compound, space group, system, functional, remark, formation energy [eV/atom]
Mg₂Pt₉Ir, P4/mmm, -, DFT (PBEsol), -, -0.35
SrPt₄Sn, F4̄3m, -, DFT (r2SCAN), -, -0.59
SnSi₃O₈, C2, -, N12, -, -2.54
YTiAu6, P1, P1 order with 67% unlike pairs, WC, doubtful: it includes the strain energy of another functional's geometry, -0.53